1. zircon-type LuVO4 (space group I41/amd), Mg on Lu's site: r2SCAN with HSE06 band edges lower bound on the electron–phonon coupling strength (Huang–Rhys S) for electron capture at defect charge 0 10.6